DFT results

dielectric-dependent PBE0 predicts that the amorphous Y0.7Hf0.3O1.65/ML MoSe2 interface (remark: a learned potential made the glass; this method failed its lab check) has a calculated insulator band gap of 5.893 eV.